Computed values

Within r2SCAN ΔSCF on r2SCAN+rVV10 geometries, an O atom (in C12H10Co2O6; bonded to C, and to Al of the surface; O-C 1.19 Å, O-surface Al 2.02 Å) of reacted dicobalt hexacarbonyl tert-butylacetylene (rearranged) on bare AlN(10-10) (coverage 0.59 per nm²) (remark: not checked against measurements; other products may be lower; less sure, as electrons probably drifted into a level that the hole pulls down) is found to have a core-level O 1s binding-energy shift (relative to O bonded to C in gaseous CCTBA) of -0.79 eV and a final-state (screening) part of the O 1s shift (relative to O bonded to C in gaseous CCTBA) of -1.37 eV.

Within HISS, a threefold-coordinated Si atom with one dangling bond and three Si neighbours, near the interface between Al2O3 and Si(001) (0.5 Å into the Si from interface 2, the lower (001) face of Si against Al2O3, total charge 0, reaction: Si-H + H′2 → Si-H′ + HH′) (remark: one path at one site in one model; the same calculation in HSE06 missed its lab check) is found to have an energy of the reaction's starting structure, taking the isolated uncharged passivated site plus H2 in vacuum as zero of 0.12 eV, a transition-state energy E_TS referenced to the isolated neutral passivated dangling bond and H2(g) of 2.91 eV and a product-state energy referenced to the isolated neutral passivated defect and gaseous H2 of 0.21 eV.

a single Cu adatom on Bi-substituted Al(111) (Bi in 1/4 of the top layer) was studied in transition-state theory on PBEsol (remark: not checked against measurements; a lower route may have been missed; the adatom is metastable, as it's lower once it enters or rearranges the surface; the adatom is partly embedded, or the surface buckles under it; the added element's arrangement is assumed; the prefactor is assumed, and may be tenfold off), where its Γ_hop per path in the easiest direction at 25 °C equals 75 s⁻¹, its Γ_hop per path in the easiest direction at 100 °C equals 15000 s⁻¹, its Γ_hop per path in the easiest direction at 250 °C equals 6.5e+06 s⁻¹ and its Γ_hop per path in the easiest direction at 400 °C equals 2e+08 s⁻¹.

Within harmonic transition-state theory on RPBE//rev-vdW-DF2, the reaction I2* → 2 I* on Si-terminated MnP-type RhSi(011) (axes b < a < c) precovered with 8.8 Cl per nm² (cell cross-section 1.58 nm^2) (remark: the saddle has no imaginary mode on a rigid slab; the reactant is unbound in this method, so this means little) is found to have a log10(k_1/s⁻¹), forward step, T = 200 °C of 2.6, a log10(k_1/s⁻¹), forward step, T = 300 °C of 4.3 and a log10(k_1/s⁻¹), forward step, T = 400 °C of 5.4.

Within r2SCAN + transition-state theory, hydrogen interstitial (H_i) in amorphous Ga-Zn oxide with Ga:Zn = 1:2 (average over samples) (remark: a learned potential made the glass; the activation energy is too high, to judge by measurements) is found to have a log₁₀(D / cm² s⁻¹) in charge state +1 at 100 °C of -18.2.

Within LAK on r2SCAN geometries, an H atom (neighbours Ga at 1.77 Å (which has 5 O), In at 1.87 Å (5 O), Ga at 2.16 Å (4 O); nearest O at 2.33 and 2.46 Å) at interstitial H (charge -1; as H on metal; nearest metals Ga at 1.8 Å, In at 1.9 Å, Ga at 2.2 Å, Ga at 3.2 Å and Ga at 3.3 Å) in In-Ga-Zn oxide (amorphous, 1:4:1 metal atomic ratio) (remark: such values missed their lab check, which had only other elements; a learned potential made the glass; usually not the lowest form at this charge; includes a lasting rearrangement of the glass) is found to have a ²H NMR quadrupolar coupling parameter C_Q of 0.067 MHz and an asymmetry parameter η of the electric field gradient tensor of 0.41.

a polar Pca2_1 Hf0.5Zr0.5O2(001) slab between the (110) faces of two palladium electrodes shorted together (8 cation planes thick, ordered alloy, fcc Pd strained to fit the film, abrupt single-domain model, polarization counted from cubic fluorite, polarized from bottom to top, with one O moved from the film's outermost layer into the electrode at the top interface, one per 79 Å², neutral cell) was studied in spin-polarized r2SCAN+rVV10 on geometries relaxed without spin (remark: the same calculation in r2SCAN+rVV10 missed its lab check; an electrode reconstructed; the defect may be spread over several sites), where its O transfer energy from the film into the electrode equals 3.58 eV.

the aqueous cleavage of the Si-H bond of Si(OSiH3)(SiH3)2-H (a cluster model of silicon's native oxide) by OH⁻ with N(CH3)4⁺ (3 further explicit waters, etchant at 1 mol/L, its parts already together, associative path) was studied in r2SCAN-D4/SMD//B3LYP-D4 (remark: this method missed its lab check), where its complexation free energy at 25 °C (reactant complex minus separated reactants) equals 27.9 kJ mol⁻¹, its Gibbs free energy of the first transition state (Si-O bond formation and H transfer) relative to the separated reactants at 25 °C equals 27.1 kJ mol⁻¹, its ΔG of the first intermediate (adduct) vs. separated reactants at 25 °C equals 7.3 kJ mol⁻¹, its ΔG of the second intermediate vs. separated reactants (bond broken, new group bound to the center, 25 °C) equals 11.0 kJ mol⁻¹ and its Gibbs free energy of the product complex relative to the separated reactants at 25 °C equals -94.2 kJ mol⁻¹.

Within r2SCAN, WC (P-6m2) (WC-type structure, under a constant hydrostatic tension of 2 GPa, in tension along [0001], other stresses relaxed, stress and strain counted from the hydrostatic state) (remark: past the first instability in r2SCAN) is found to have a smallest Christoffel matrix eigenvalue ρv² over all directions at 12.5% tensile strain of 158.9 GPa, a smallest Christoffel matrix eigenvalue ρv² over all directions at 15% tensile strain of 124.1 GPa and a smallest Christoffel matrix eigenvalue ρv² over all directions at 22.5% tensile strain of 45.7 GPa.

a single Re adatom on a MoS2 monolayer (adsorption only, no surface reaction) was studied in PBEsol (remark: the same calculation in r2SCAN+rVV10 missed its lab check; the intact adatom is only metastable), where its binding energy relative to the free atom (positive = bound) equals 2.49 eV.

Within RPBE//rev-vdW-DF2, the reaction H2* → 2 H* on Al-terminated RuAl(100) precovered with 7.4 CH3 per nm² (cell cross-section 1.07 nm^2) (remark: a stray imaginary mode, so a lower structure may lie near) is found to have a forward activation barrier from the adsorbed reactant of 1.25 eV.

surface-bound atomic fluorine on iridium (100) (fluorine in the energetically favored site, area density 1.7 nm⁻²) was studied in RPBE on rescaled rev-vdW-DF2 geometries (remark: the same calculation in rev-vdW-DF2 missed its lab check on pure metals; the real surface reconstructs, unlike this one), where its energy of HF(g) → adsorbed F + ½ H2(g), negative if exothermic equals 0.24 eV.